Simulation summary

Formula & System & Theory & Remark & Thermodynamic threshold energy at 0 K [eV] \\
\hline
the gas-phase dissociative ionization e⁻ + SiMe3(OH) → SiMe2(OH)⁺ + CH3 + 2 e⁻ & - & r2SCAN-D4//ωB97X-D3(BJ) & not checked against measurements & 9.92 \\
the gas-phase dissociative ionization e⁻ + TeO2F2 → TeOF2⁺ + O + 2 e⁻ & - & B2GP-PLYP-D3(BJ)//ωB97X-D3(BJ) & not checked against measurements & 12.93 \\
dissociative attachment process e + VOBr → O⁻ + VBr in the gas phase & - & B2GP-PLYP-D3(BJ)//ωB97X-D3(BJ) & not checked against measurements & 5.32 \\
gas-phase dissociative electron attachment e⁻ + SH(OiPr) → SH⁻ + OiPr & - & CCSD(T)//ωB97X-D3(BJ) & not checked against measurements & 0.37 \\
the gas-phase dissociative electron attachment e⁻ + NiCl → Ni⁻ + Cl & - & PBE0-D3(BJ)//ωB97X-D3(BJ) & not checked against measurements; the double hybrid and the other functionals disagree & 2.74 \\
gas-phase dissociative ionization e⁻ + Si(iPr)Cl3 → SiCl3⁺ + iPr + 2 e⁻ & - & ωB97M-V//ωB97X-D3(BJ) & not checked against measurements & 11.55 \\
electron-induced loss of a singly charged hydrogen cation from gas-phase CF₃CHF leaving neutral CF₃CF and 2 free electrons & parent molecule: 1,2,2,2-tetrafluoroethyl radical & CCSD(T)//ωB97X-D3(BJ) & not checked against measurements & 17.66 \\
gas-phase dissociative electron attachment e⁻ + SiF4(py) → SiF3(py)⁻ (as loosely held pieces) + F & py: pyridine & PBE0-D3(BJ)//ωB97X-D3(BJ) & not checked against measurements & 4.43 \\